| formula | symmetry | case | theory | remark | result | experimental value |
|---|---|---|---|---|---|---|
| ScTi4Ir5 | P4/mmm | (110) surface, 8.3 Å film | HSEsol | doubtful | average DOS within approximately ±0.2 eV of the Fermi level 0.439 states/eV per atom | - |
| BaCaGa | P4/nmm, #129 | neutral Ca_Ba center, vs. pure elements, 24 atoms/cell | GGA-PBEsol | - | E_form 0.19 eV | - |
| In2Ga5Sb7 | P1, #1 | Si_In center, substitution level 1/4 | HSE | - | calculated energy of the lowest unoccupied state relative to the highest occupied state 0.000 eV | - |
| Mo2Ru3Ni | P-6m2, #187 | - | GGA-PBEsol | - | calculated electronic band gap 0.00 eV | - |
| SrCr2As2 | I4/mmm, #139 | neutral V_As center, 25 atoms/cell | r²SCAN | not the ground state | average DOS within approximately ±0.4 eV of the Fermi level 0.617 states/eV per atom; spin polarisation near the Fermi level 2.07 %; total spin magnetic moment of the cell 29.91 Bohr magnetons; largest atomic spin magnetic moment 3.471 Bohr magnetons | - |
| Au3Ag2In | P-6m2 | (11-20) surface, 8.9 Å film | HSE12s | - | workfunction 4.34 eV | - |
| NbCoTe2 | P3m1 | neutral Co vacancy, 36-atom cell, from the pure elements | r²SCAN | doubtful: it includes the strain energy of another functional's geometry | E_form 0.98 eV | - |
| In2TeSe | P2/m, #10 | - | vdW-DF2 | - | formation energy -0.43 eV/atom | - |
| Co4InSe8 | F-43m, #216 | Ge_In center, substitution level 1/4 | r2SCAN+SOC | doubtful: it includes the strain energy of another functional's geometry | substitution energy 0.35 eV | - |
| BaAuSn3 | I4mm, #107 | (100) surface, thickness t = 10.0 Å | LDA | - | workfunction 3.67 eV | - |
| YCu2Ga2 | P4/nmm, #129 | - | mBEEF | - | average DOS within approximately ±0.2 eV of the Fermi level 0.444 states/eV per atom | - |
| MgRh2BiO6 | R3, #146 | neutral V_Rh center (site 1 of 2), 40 atoms/cell | LDA | doubtful: the average over energy may be far from the value at the Fermi level itself, and can even change the other way | average DOS within approximately ±0.4 eV of the Fermi level 0.338 states/eV per atom | - |
| BaSrMn2O5 | P4/mmm, #123 | Ni_Mn center, substitution level 1/8 | r²SCAN | not the ground state | average DOS within approximately ±0.4 eV of the Fermi level 0.182 states/eV per atom; spin polarisation near the Fermi level 75.40 %; total spin magnetic moment of the cell 28.99 Bohr magnetons; largest atomic spin magnetic moment 3.402 Bohr magnetons | - |
| TiMo5Al2 | P-4m2, #115 | neutral Ti_Al center, 32 atoms/cell | r²SCAN | - | average outward movement of the atoms coordinating the defect site 0.011 Å; max. displacement of host atoms 0.029 Å | - |
| Ta4W3Mo4 | C2/m | (110) surface, 4.4 Å film | HSE | - | calculated electronic band gap 0.00 eV | - |
| BaMg2AuAg | I4mm | Sr substituting for Ba, 1 in 5 | r²SCAN | - | a 4.475 Å; unit-cell parameter c 12.73 Å; average distance from the impurity site to the 16 nearest atoms 3.673 Å; change in average atomic volume -1.343 % | - |
| Ba2AuTe2F2 | P-4m2, #115 | - | OFR2 | - | average DOS within approximately ±0.4 eV of the Fermi level 0.442 states/eV per atom | - |
| Si | P2_1/m, #11 | (010) surface, H-terminated 3.8 Å slab | HSE | - | z_max − z_min of the non-H nuclei in the slab 2.032 Å; smallest separation between two non-hydrogen atoms 2.315 Å | - |
| Ca2Cu3Zn | Fmmm, #69 | - | BEEF-vdW | - | average DOS within approximately ±0.4 eV of the Fermi level 0.457 states/eV per atom | - |
| GaBSi4P2 | I-4 | - | r2SCAN+D3(BJ) | - | formation energy -0.07 eV/atom | - |
| CdS | R3m | (11-20) surface, 6.2 Å film | N12-SX | - | calculated minimum direct band gap 2.995 eV | bulk CdS (hexagonal, P63mc): band gap = 2.42 eV |
| ScRhPt2 | P4/mmm | - | vdW-DF-cx | - | average DOS within approximately ±0.4 eV of the Fermi level 0.804 states/eV per atom | - |
| Pt2B | Pnnm | (010) surface, 13.9 Å film | r²SCAN | doubtful | average DOS within approximately ±0.2 eV of the Fermi level 0.262 states/eV per atom | - |
| MgZnO2 | P3m1, #156 | Al_Zn center, substitution level 1/9 | LDA | doubtful: it includes the strain energy of another functional's geometry | substitution energy -2.67 eV | - |